Calculated properties

| compound | method | remark | reaction enthalpy at 298 K [kJ/mol] |
|---|---|---|---|
| the gas-phase ligand exchange IrCl3 + AlI3 → IrCl2I + AlClI2 | CCSD(T)//ωB97X-D3(BJ) | not checked against measurements; strong spin-orbit coupling is left out | -69.8 |